First-principles data

* K3U2VTe6 [C2/m]: r²SCAN+rVV10 shifted to the HSE06 gap refractive index at long wavelengths 3.09, electronic permittivity 9.53, refractive index at 589 nm 2.66, birefringence at long wavelengths 1.342, birefringence at 589 nm 0.267, onset of direct absorption at 1 per μm 0.62 eV